Simulation summary

Task: estimate the DFT-PBE result for a neutral cobalt-on-nickel antisite defect in CoNiSi4 (R-3m) (vs. pure elements, 48 atoms/cell).
Answer: defect formation enthalpy ΔH_f -0.41 eV